Calculated properties

Crystal & Space group & Theory & Result \\
\hline
SbAsSeS2 & P21 & DD-r2SCANH with spin-orbit coupling & theoretical band gap 2.41 eV \\
IrSiS & P21/c & r2SCAN+rVV10 & energy of formation -0.65 eV/atom \\
potassium magnesium arsenide (KMgAs) & P4/nmm & r2SCAN+rVV10 & shear modulus 20 GPa; Young's modulus 51 GPa \\
magnesium tungsten oxide (Mg3W4O16) & P-1 & r2SCAN+U & volume 11.8 Å³/atom \\